Computed values

- TiRhCu [#15], +3% biaxial strain parallel to (010): r²SCAN distance from Rh to its farthest first-shell neighbor 3.059 Å, relative change in the (010) interplanar spacing -2.187 %
- MgY2Rh2 [Immm], at 6 GPa: r²SCAN distance from Rh to its farthest first-shell neighbor 3.149 Å, ΔV/V$_0$ -5.398 %
- Rh$_2$Co$_3$Ni [#12], uniaxial strain ∥ [001]: +2%: r²SCAN distance from Rh to its farthest first-shell neighbor 2.693 Å, average transverse strain -0.648 %
- RhO$_2$F$_6$ [#2], at 2 gigapascals: rVV10 distance from Rh to its farthest first-shell neighbor 1.889 Å, ΔV/V$_0$ -8.764 %
- Ba$_4$RhAsBrCl [#10], uniaxial strain ∥ [010]: +2%: r²SCAN distance from Rh to its farthest first-shell neighbor 3.146 Å, average transverse strain -0.604 %
- YRhC$_2$ [#38], uniaxial strain ∥ [010]: +1%: r²SCAN distance from Rh to its farthest first-shell neighbor 2.132 Å, average transverse strain -0.386 %
- WRh [#51]: r²SCAN distance from Rh to its farthest first-shell neighbor 2.779 Å
- ScZnRhO$_4$ [#74], +0.75% biaxial strain parallel to (100): r²SCAN distance from Rh to its farthest first-shell neighbor 2.075 Å, relative change in the (100) interplanar spacing -0.688 %
- TiRh$_2$ [#65], +0.5% biaxial strain parallel to (001): r²SCAN distance from Rh to its farthest first-shell neighbor 2.845 Å, relative change in the (001) interplanar spacing -0.517 %
- Ta$_3$Rh$_5$ [#65], +1.6% biaxial strain parallel to (001): r²SCAN distance from Rh to its farthest first-shell neighbor 2.933 Å, relative change in the (001) interplanar spacing -2.084 %